crystal; space group; system; functional; remark; result
clean Au(111); -; ordered monolayer of the alkyne C14H26 (R-C≡CH → RCC* + ½ H2, R = dodecyl), Γ = 3.92 molecules nm⁻², 2/cell; rev-vdW-DF2; "this kind of calculation missed its lab check; such changes were mostly too negative; without the herringbone reconstruction"; change in work function on coating -1.93 eV
bare, unpassivated NiSi(010) (space group No. 62, Pnma setting, b shortest); -; "C atom (bonded to 3 H and C; one of 4 alike) of intact adsorbed Zr(NEtMe)4, surface coverage 0.44 nm⁻²"; RPBE ΔSCF on r²SCAN+rVV10 geometries; "its lab check passed, but had no case like this; the thin slab distorts; the surface is metastable, as it has a lower form; partly dissociated, with a bond stretched by over 18%"; core-level C 1s binding energy (from the Fermi level, calibrated to one measured line) 284.64 eV
zinc-blende ZnSe; F-43m; Al on Zn's site next to interstitial H, charge 0, C3v symmetry, atom: the defect's H, with 1 Al as neighbours; r2SCAN meta-GGA; -; "on-site force constant (stiffest axis, with all other atoms held) 10.6 eV/Å²; on-site force constant (middle axis, with all other atoms held) 2.45 eV/Å²; on-site force constant (softest axis, with all other atoms held) 2.44 eV/Å²; harmonic zero-point energy with H less that with D 60 meV"
aluminum phosphide; F-43m; Cd on Al's site at the Al core of the 30° Shockley partial, Burgers vector 1/6⟨112⟩, line along ⟨110⟩, glide plane (111), core structure: glide set, with its core atoms paired along the line, one defect per 15.5 Å of line; r2SCAN meta-GGA; "not checked against measurements; includes the potential of a charged line, which depends on the cell"; transition level above the bulk valence band (+1/-1, at the core) 1.54 eV